* silicon carbide (SiC) (space group P6<sub>3</sub>mc), In substituting for Si at the (0001) triple Shockley-type stacking fault, (5,3) in Zhdanov notation,, 4H, Zhdanov symbol read toward the Si-face, q = -1, referenced to its hexagonal site in bulk on the low-energy side of the polar stacking fault: PBEsol on rescaled r²SCAN geometries (VASP) (remark: not checked against measurements; uncertain by about 0.01 eV from the potential step across the fault) relative energy of the site in a cubic-stacked layer 0.9 Å from the fault centre towards the anion-terminated face 0.140 eV, segregation energy in a hexagonally stacked layer 1.6 Å from the fault centre towards the cation face 0.059 eV
* GaAs (space group F-43m), Be on Ga's site at the extrinsic stacking fault on (111), charge -1, relative to its site in the bulk on the polar fault's lower-energy side: r²SCAN (VASP) (remark: not checked against measurements; uncertain by about 0.005 eV from the potential step across the fault) relative energy of the site in a cubic-stacked layer 1.2 Å from the fault centre towards the anion-terminated face 0.017 eV, segregation energy in a hexagonally stacked layer 2.0 Å from the fault centre towards the cation face 0.034 eV, relative defect energy ΔE at a hexagonal (h) site 4.5 Å from the fault mid-plane towards the anion-polar face 0.031 eV, site energy ΔE in a cubic stacking environment, 5.3 Å from the centre of the planar defect towards the cation-terminated face 0.019 eV, site energy ΔE in a cubic stacking environment, 8.6 Å from the centre of the planar defect towards the cation-terminated face 0.003 eV
* Al (space group Fm-3m), Rh on Al's site at the coherent twin boundary on (111), relative to its site in the bulk: r²SCAN (VASP) (remark: not checked against measurements) E<sub>seg</sub> (hexagonal stacking, 0.0 Å from the fault midplane) 0.015 eV, site energy ΔE in a cubic (ABC) stacking environment, 2.3 Å from the central plane of the planar defect 0.149 eV, site energy ΔE in a cubic (ABC) stacking environment, 4.6 Å from the central plane of the planar defect -0.021 eV, site energy ΔE in a cubic (ABC) stacking environment, 6.9 Å from the central plane of the planar defect 0.013 eV
* germanium (Ge) (space group Fd-3m), Bi_Ge at the (111) CTB, net charge +1, measured from its energy on the bulk site: PBEsol on rescaled r²SCAN geometries (VASP) (remark: not checked against measurements) E<sub>seg</sub> (hexagonal stacking, 1.2 Å from the fault midplane) -0.071 eV, site energy ΔE in a cubic (ABC) stacking environment, 2.1 Å from the central plane of the planar defect -0.020 eV
* gallium phosphide (GaP) (space group F-43m), As_Ga at the ISF on the (111) plane, net charge 0, measured from its energy on the bulk site: HSE06 on r²SCAN geometries (VASP) (remark: not checked against measurements) segregation energy in a hexagonally stacked layer 0.4 Å from the fault centre towards the cation face -0.183 eV, relative defect energy ΔE at a hexagonal (h) site 2.8 Å from the fault mid-plane towards the anion-polar face -0.041 eV
* silicon (Si) (space group Fd-3m), Ti substituting for Si at an extrinsic stacking fault (ESF) on (111), net charge 0, measured from its energy on the bulk site: r²SCAN (VASP) (remark: not checked against measurements) site energy ΔE in a cubic (ABC) stacking environment, 1.2 Å from the central plane of the planar defect -0.034 eV, E<sub>seg</sub> (hexagonal stacking, 2.0 Å from the fault midplane) -0.013 eV, E<sub>seg</sub> (hexagonal stacking, 4.3 Å from the fault midplane) -0.026 eV, site energy ΔE in a cubic (ABC) stacking environment, 5.1 Å from the central plane of the planar defect -0.040 eV, site energy ΔE in a cubic (ABC) stacking environment, 13.8 Å from the central plane of the planar defect 0.000 eV
* gold (Au) (space group Fm-3m), Hf_Au at the ISF on the (111) plane, relative to the bulk site: RPBE on rescaled r²SCAN geometries (VASP) (remark: not checked against measurements) E<sub>seg</sub> (hexagonal stacking, 1.2 Å from the fault midplane) 0.028 eV, site energy ΔE in a cubic (ABC) stacking environment, 3.6 Å from the central plane of the planar defect -0.001 eV
* aluminum antimonide (AlSb) (space group F-43m), Si_Al at the ISF on the (111) plane, net charge +1, measured from its energy in the bulk on whichever side of the polar fault is lower in energy: PBEsol on rescaled r²SCAN geometries (VASP) (remark: not checked against measurements; uncertain by about 0.005 eV from the potential step across the fault) segregation energy in a hexagonally stacked layer 0.5 Å from the fault centre towards the cation face 0.009 eV, relative defect energy ΔE at a hexagonal (h) site 3.1 Å from the fault mid-plane towards the anion-polar face 0.013 eV, site energy ΔE in a cubic stacking environment, 4.0 Å from the centre of the planar defect towards the cation-terminated face 0.001 eV
* indium phosphide (InP) (space group F-43m), Zr_In at the ISF on the (111) plane, net charge +1, measured from its energy in the bulk on whichever side of the polar fault is lower in energy: PBEsol on rescaled r²SCAN geometries (VASP) (remark: not checked against measurements; uncertain by about 0.005 eV from the potential step across the fault) segregation energy in a hexagonally stacked layer 0.4 Å from the fault centre towards the cation face -0.077 eV, relative defect energy ΔE at a hexagonal (h) site 3.0 Å from the fault mid-plane towards the anion-polar face -0.041 eV